When an adlayer of Me-amd on Si-terminated NiSi2(111) (1.54 nm² cell, Me-amd: N,N'-dimethylacetamidinate) is calculated with RPBE//rev-vdW-DF2 (remark: not checked against measurements; at best metastable in rev-vdW-DF2; a forced packing, past saturation), the Ē_f per adsorbate (θ = 4.6 nm⁻², zero of energy: CH4(g), NH3(g), H2(g)) is 6.76 eV.
When (CH3)3CN adsorbed on W(110) (1.78 nm² cell) is calculated with r2SCAN+rVV10//rev-vdW-DF2 (remark: not checked against measurements), the Ē_f per adsorbate (θ = 3.9 nm⁻², zero of energy: CH4(g), NH3(g), H2(g)) is 1.33 eV.
We ran optB88-vdW//rev-vdW-DF2 on OH overlayer on NiAl(110) with both Al and Ni exposed (0.94 nm² cell) (remark: not checked against measurements; the surface itself rearranges) and found that its mean formation energy per adsorbate at 12.8 per nm², against H2O(g) and H2(g) is -1.07 eV and its mean formation energy per adsorbate at 14.9 per nm², against H2O(g) and H2(g) is -1.03 eV.
When an adlayer of atomic F on N-terminated ε-TaN(10-11) (1.12 nm² cell) is calculated with r2SCAN+rVV10//rev-vdW-DF2 (remark: not checked against measurements; the surface itself rearranges; at best metastable in rev-vdW-DF2; may be far too high, as forms that rebuild the surface were set aside), the mean formation energy per adsorbate at 19.7 per nm², against F2(g) is -3.63 eV.
When an adlayer of atomic F on Si/Ti-terminated C54-TiSi2(131) (axes a < b < c) (1.11 nm² cell) is calculated with RPBE//rev-vdW-DF2 (remark: not checked against measurements), the mean formation energy per adsorbate at 12.7 per nm², against F2(g) is -3.51 eV.
We ran RPBE//rev-vdW-DF2 on an adlayer of atomic Ti on Al-terminated γ-TiAl(110) (1.37 nm² cell) (remark: not checked against measurements; the surface itself rearranges) and found that its average formation energy per adsorbed species at 18.3 per square nanometre, referred to solid titanium is 0.10 eV.
When SiH3(ads) on RuSi(110) (CsCl structure type), mixed Ru–Si termination (0.97 nm² cell) is calculated with RPBE//rev-vdW-DF2 (remark: not checked against measurements; the surface itself rearranges; a forced packing, past saturation), the mean formation energy per adsorbate at 9.3 per nm², against SiH4(g) and H2(g) is 0.48 eV.
We ran optB88-vdW//rev-vdW-DF2 on an adlayer of dmpd on Ru(0001) (1.59 nm² cell, dmpd: 2,4-dimethylpentadienyl) (remark: not checked against measurements) and found that its mean formation energy per adsorbate at 0.6 per nm², against CH4(g) and H2(g) is 4.15 eV, its mean formation energy per adsorbate at 1.3 per nm², against CH4(g) and H2(g) is 4.33 eV, its mean formation energy per adsorbate at 1.9 per nm², against CH4(g) and H2(g) is 4.40 eV, its mean formation energy per adsorbate at 2.5 per nm², against CH4(g) and H2(g) is 4.79 eV and its mean formation energy per adsorbate at 3.8 per nm², against CH4(g) and H2(g) is 5.68 eV.
We ran rev-vdW-DF2 on an adlayer of (CH3)3CN on the Al termination of Al3Ta(110) (1.86 nm² cell) (remark: not checked against measurements) and found that its Ē_f per adsorbate (θ = 4.3 nm⁻², zero of energy: CH4(g), NH3(g), H2(g)) is 2.28 eV.
When NH adsorbed on PtSi(011) with Si termination (axes b < a < c) (1.58 nm² cell) is calculated with r2SCAN+rVV10//rev-vdW-DF2 (remark: not checked against measurements; the surface itself rearranges; lies above a mixture of thinner and denser layers in rev-vdW-DF2; may be far too high, as forms that rebuild the surface were set aside), the mean formation energy per adsorbate at 2.5 per nm², against NH3(g) and H2(g) is 0.34 eV.
We ran r2SCAN+rVV10//rev-vdW-DF2 on an adlayer of CHC on the Si termination of NbSi2(10-12) (1.53 nm² cell) (remark: not checked against measurements) and found that its mean formation energy per adsorbate at 0.7 per nm², against CH4(g) and H2(g) is 2.38 eV, its mean formation energy per adsorbate at 2.6 per nm², against CH4(g) and H2(g) is 2.55 eV, its mean formation energy per adsorbate at 3.3 per nm², against CH4(g) and H2(g) is 2.64 eV and its mean formation energy per adsorbate at 3.9 per nm², against CH4(g) and H2(g) is 2.73 eV.
When an adlayer of Al(CH3) on the Al termination of Al3Ti(110) (1.4 nm² cell) is calculated with r2SCAN+rVV10//rev-vdW-DF2 (remark: not checked against measurements; at best metastable in rev-vdW-DF2), the E_f per adsorbate at 12.1 nm⁻² (average, referenced to Al(s), CH4(g) and H2(g)) is 0.75 eV and the E_f per adsorbate at 12.9 nm⁻² (average, referenced to Al(s), CH4(g) and H2(g)) is 0.87 eV.
We ran r2SCAN+rVV10//rev-vdW-DF2 on atomic F adlayer on Si-terminated Mo3Si(110) (1.35 nm² cell) (remark: not checked against measurements; the surface itself rearranges; may be far too high, as forms that rebuild the surface were set aside) and found that its mean formation energy per adsorbate at 17.7 per nm², against F2(g) is -3.84 eV and its mean formation energy per adsorbate at 19.2 per nm², against F2(g) is -3.76 eV.
When a layer of adsorbed C5H5 on the Al/Sc-terminated Al3Sc(111) slab (2.03 nm² cell) is calculated with rev-vdW-DF2 (remark: not checked against measurements; the surface itself rearranges), the mean formation energy per adsorbate at 3.0 per nm², against CH4(g) and H2(g) is 4.61 eV and the mean formation energy per adsorbate at 3.4 per nm², against CH4(g) and H2(g) is 4.66 eV.
When an adlayer of Cp on Si-terminated hexagonal MoSi2(10-11) (1.07 nm² cell) is calculated with RPBE//rev-vdW-DF2 (remark: not checked against measurements), the mean formation energy per adsorbate at 0.9 per nm², against CH4(g) and H2(g) is 6.74 eV, the mean formation energy per adsorbate at 1.9 per nm², against CH4(g) and H2(g) is 6.86 eV, the mean formation energy per adsorbate at 2.8 per nm², against CH4(g) and H2(g) is 7.26 eV, the mean formation energy per adsorbate at 3.7 per nm², against CH4(g) and H2(g) is 7.28 eV and the mean formation energy per adsorbate at 5.6 per nm², against CH4(g) and H2(g) is 8.08 eV.
When BH adsorbed on Mo(321) (1.11 nm² cell) is calculated with rev-vdW-DF2, the mean formation energy per adsorbate at 16.2 per nm², against BH3(g) and H2(g) is -1.84 eV, the mean formation energy per adsorbate at 21.6 per nm², against BH3(g) and H2(g) is -1.66 eV, the mean formation energy per adsorbate at 22.5 per nm², against BH3(g) and H2(g) is -1.62 eV and the mean formation energy per adsorbate at 23.4 per nm², against BH3(g) and H2(g) is -1.59 eV.
When P adlayer on the mixed Co/Si-terminated CoSi2(110) surface (1.21 nm² cell) is calculated with optB88-vdW//rev-vdW-DF2 (remark: not checked against measurements; the surface itself rearranges), the mean formation energy per adsorbate at 16.5 per nm², against PH3(g) and H2(g) is -0.37 eV.
We ran rev-vdW-DF2 on CH adsorbed on Rh(111) (1.01 nm² cell) and found that its mean formation energy per adsorbate at 13.9 per nm², against CH4(g) and H2(g) is 1.17 eV and its mean formation energy per adsorbate at 15.9 per nm², against CH4(g) and H2(g) is 1.33 eV.
When the NH2* adlayer on Sc–Si-terminated ScSi(010) (axis lengths c < a < b) (1.16 nm² cell) is calculated with optB88-vdW//rev-vdW-DF2 (remark: not checked against measurements; the surface itself rearranges; lies above a mixture of thinner and denser layers in rev-vdW-DF2), the mean formation energy per adsorbate at 11.2 per nm², against NH3(g) and H2(g) is -0.86 eV.
We ran r2SCAN+rVV10//rev-vdW-DF2 on SiCl/t-WSi2(112), Si-terminated surface (1.24 nm² cell) (remark: not checked against measurements; the surface itself rearranges; may be far too high, as forms that rebuild the surface were set aside) and found that its Ē_f per adsorbate (θ = 4.8 nm⁻², zero of energy: SiH4(g), HCl(g), H2(g)) is -1.33 eV.
When N(CH3)2 overlayer on CoSi(100) with both Co and Si exposed (1.17 nm² cell) is calculated with r2SCAN+rVV10//rev-vdW-DF2 (remark: not checked against measurements; the slab's lower magnetic state isn't used), the Ē_f per adsorbate (θ = 0.9 nm⁻², zero of energy: CH4(g), NH3(g), H2(g)) is 0.90 eV, the Ē_f per adsorbate (θ = 1.7 nm⁻², zero of energy: CH4(g), NH3(g), H2(g)) is 0.91 eV, the Ē_f per adsorbate (θ = 2.6 nm⁻², zero of energy: CH4(g), NH3(g), H2(g)) is 0.98 eV, the Ē_f per adsorbate (θ = 3.4 nm⁻², zero of energy: CH4(g), NH3(g), H2(g)) is 1.03 eV, the Ē_f per adsorbate (θ = 4.3 nm⁻², zero of energy: CH4(g), NH3(g), H2(g)) is 1.14 eV and the Ē_f per adsorbate (θ = 5.1 nm⁻², zero of energy: CH4(g), NH3(g), H2(g)) is 1.41 eV.
We ran rev-vdW-DF2 on a layer of Cl adatoms on the Si-terminated HfSi(210) surface (b < c < a setting) (1.07 nm² cell) (remark: not checked against measurements) and found that its mean formation energy per adsorbate at 0.9 per nm², against Cl2(g) is -2.62 eV, its mean formation energy per adsorbate at 3.7 per nm², against Cl2(g) is -2.55 eV, its mean formation energy per adsorbate at 5.6 per nm², against Cl2(g) is -2.39 eV and its mean formation energy per adsorbate at 7.5 per nm², against Cl2(g) is -2.28 eV.
We ran rev-vdW-DF2 on Al adlayer on the Ir(111) surface (1.03 nm² cell) (remark: not checked against measurements) and found that its average formation energy per adsorbed species at 1.0 per square nanometre, referred to solid aluminum is -1.25 eV, its average formation energy per adsorbed species at 3.9 per square nanometre, referred to solid aluminum is -1.27 eV, its average formation energy per adsorbed species at 5.8 per square nanometre, referred to solid aluminum is -1.31 eV, its average formation energy per adsorbed species at 7.8 per square nanometre, referred to solid aluminum is -1.29 eV, its average formation energy per adsorbed species at 9.7 per square nanometre, referred to solid aluminum is -1.28 eV and its average formation energy per adsorbed species at 11.6 per square nanometre, referred to solid aluminum is -1.24 eV.
When an adlayer of iPr-amd on Al-terminated θ-CuAl2(001) (1.83 nm² cell, iPr-amd: N,N'-diisopropylacetamidinate) is calculated with optB88-vdW//rev-vdW-DF2 (remark: not checked against measurements), the Ē_f per adsorbate (θ = 0.5 nm⁻², zero of energy: CH4(g), NH3(g), H2(g)) is 4.51 eV, the Ē_f per adsorbate (θ = 1.1 nm⁻², zero of energy: CH4(g), NH3(g), H2(g)) is 4.45 eV, the Ē_f per adsorbate (θ = 1.6 nm⁻², zero of energy: CH4(g), NH3(g), H2(g)) is 4.50 eV and the Ē_f per adsorbate (θ = 2.2 nm⁻², zero of energy: CH4(g), NH3(g), H2(g)) is 5.13 eV.
We ran rev-vdW-DF2 on N(CH3)2 overlayer on Ti5Si3(0001) with both Si and Ti exposed (1.44 nm² cell) (remark: not checked against measurements; the surface itself rearranges) and found that its Ē_f per adsorbate (θ = 4.9 nm⁻², zero of energy: CH4(g), NH3(g), H2(g)) is 0.92 eV.
We ran rev-vdW-DF2 on an ethylcyclopentadienyl adlayer on the mixed Al/Ir-terminated IrAl(110) surface (1.79 nm² cell) (remark: not checked against measurements; a forced packing, past saturation) and found that its mean formation energy per adsorbate at 4.5 per nm², against CH4(g) and H2(g) is 6.83 eV.
When an adlayer of OH on Si-terminated MnP-type RhSi(011) (axes b < a < c) (1.58 nm² cell) is calculated with RPBE//rev-vdW-DF2 (remark: not checked against measurements; the surface itself rearranges; at best metastable in rev-vdW-DF2; lies above a mixture of thinner and denser layers in rev-vdW-DF2), the mean formation energy per adsorbate at 13.3 per nm², against H2O(g) and H2(g) is -0.17 eV.
When an adlayer of acac on Al/Co-terminated CoAl(110) (1.6 nm² cell, acac: acetylacetonate) is calculated with optB88-vdW//rev-vdW-DF2 (remark: not checked against measurements; the program warned about an electronic state), the Ē_f per adsorbate (θ = 0.6 nm⁻², zero of energy: CH4(g), H2O(g), H2(g)) is 3.41 eV and the Ē_f per adsorbate (θ = 1.9 nm⁻², zero of energy: CH4(g), H2O(g), H2(g)) is 3.40 eV.
We ran rev-vdW-DF2 on the OH(ads) layer on ZrSi2(021) (Si-term., c < a < b) (0.92 nm² cell) (remark: not checked against measurements) and found that its mean formation energy per adsorbate at 1.1 per nm², against H2O(g) and H2(g) is -1.46 eV and its mean formation energy per adsorbate at 4.4 per nm², against H2O(g) and H2(g) is -1.26 eV.
When an adlayer of dmap on Cu(111) (0.9 nm² cell, dmap: 1-dimethylamino-2-propoxide) is calculated with rev-vdW-DF2 (remark: not checked against measurements), the average formation energy per adsorbate at a coverage of 1.1 nm⁻², relative to gas-phase CH4, H2O, NH3 and H2 is 3.64 eV, the average formation energy per adsorbate at a coverage of 2.2 nm⁻², relative to gas-phase CH4, H2O, NH3 and H2 is 3.89 eV, the average formation energy per adsorbate at a coverage of 3.3 nm⁻², relative to gas-phase CH4, H2O, NH3 and H2 is 4.11 eV and the average formation energy per adsorbate at a coverage of 4.4 nm⁻², relative to gas-phase CH4, H2O, NH3 and H2 is 4.36 eV.
We ran rev-vdW-DF2 on δ-Ni2Si(100) (axes b < a < c), Ni-terminated, with an atomic P adlayer (1.05 nm² cell) (remark: not checked against measurements) and found that its mean formation energy per adsorbate at 15.3 per nm², against PH3(g) and H2(g) is -0.59 eV.
We ran RPBE//rev-vdW-DF2 on atomic F adlayer on Si-terminated TaSi2(10-12) (1.53 nm² cell) (remark: not checked against measurements) and found that its mean formation energy per adsorbate at 0.7 per nm², against F2(g) is -3.72 eV, its mean formation energy per adsorbate at 2.0 per nm², against F2(g) is -3.64 eV and its mean formation energy per adsorbate at 5.9 per nm², against F2(g) is -3.66 eV.